DFT results

| Compound | Space group | System | Functional | ΔE_H* (anion site) [eV] |
|---|---|---|---|---|
| Bi12SiO20 | I23 | (110) surface | r2SCAN | -0.24 |
| monoclinic Sc2V2O7 | C2/m | (010) facet, on: anion | r2SCAN+U | -0.43 |
| triclinic MgZnNiMnTi4O12 | P1 | (010) facet, on: anion, u: Ni 6 | r2SCAN+U with 6 eV on Ni | 0.32 |
| hexagonal Cu3Ta7O19 | P6_3/m | (10-10) facet | r2SCAN | -0.29 |
| orthorhombic CoV3O8 | Iba2 | (110) facet | r2SCAN+U | -0.90 |
| trigonal Al4V2O9 | P-3c1 | (01-12) facet | r2SCAN+U | -0.03 |
| MgVO3 | P-1 | (112) surface, on: anion | r2SCAN+U | -0.36 |
| monoclinic CuTaO3 | C2/m | (001) facet, on: anion | r2SCAN | 1.13 |
| triclinic V4O7 | P-1 | (120) facet, on: anion, u: V 2 | r2SCAN+U with 2 eV on V | -1.13 |
| cubic ZrV2O7 | Pa-3 | (100) facet, on: anion, u: V 3 | r2SCAN+U with 3 eV on V | -0.79 |
| monoclinic Ni2V2O7 | P2_1/c | (10-1) facet, on: anion | r2SCAN+U | -0.52 |
| layered LiCrO2 | R-3m | (10-14) surface, on: anion | r2SCAN+U | 0.41 |
| monoclinic ZnCoSi2O6 | C2/c | (010) facet | r2SCAN+U | 0.81 |
| triclinic CuV2O6 | P-1 | (101) facet, on: anion | r2SCAN+U | -0.71 |
| beta′-MoO3 | - | (001) facet, on: anion, u: Mo 0.7 | r2SCAN+U with 0.7 eV on Mo | -0.72 |
| tetragonal Mg4VO5 | I4/m | (001) facet, on: anion, u: V 0 | r2SCAN+U with 0 eV on V | 1.66 |
| DyFeO3 | Pnma | (100) surface | r2SCAN+U | -0.87 |
| orthorhombic ErVO3 | Pnma | (121) facet, on: anion | r2SCAN | -0.02 |
| Bi12GeO20 | I23 | (110) surface | r2SCAN | -0.21 |
| triclinic TiV15O24 | P1 | (01-1) facet, on: anion | r2SCAN+U | -0.41 |
| pseudobrookite-type FeTi2O5 | - | (110) facet | r2SCAN+U | 0.21 |
| orthorhombic NdMnO3 | Pnma | (100) facet | r2SCAN+U | -0.80 |
| double perovskite Ba2NiMoO6 | Fm-3m | (111) surface, on: anion | r2SCAN | -0.60 |
| orthorhombic MgV2O6 | Pnma | (001) facet | r2SCAN | -0.92 |
| Ti8O13 | R-3 | (11-23) surface | r2SCAN+U | 0.07 |
| Gd2Mo3O12 | P-421m | (001) surface | r2SCAN+U | 0.15 |
| orthorhombic Mn2SiO4 | Pnma | (100) facet | r2SCAN+U | 0.99 |
| monoclinic NaNdFeWO6 | P2_1 | (001) facet | r2SCAN+U | 0.10 |
| orthorhombic Sr2CeO4 | Pbam | (010) facet, on: anion | r2SCAN | -0.01 |
| orthorhombic MgV4O8 | Imm2 | (001) facet | r2SCAN+U | -0.78 |
| LaIr2O6 | P-31m | (0001) surface | r2SCAN | -1.17 |
| monoclinic Ra3Co2O7 | P2/c | (100) facet | r2SCAN | -1.96 |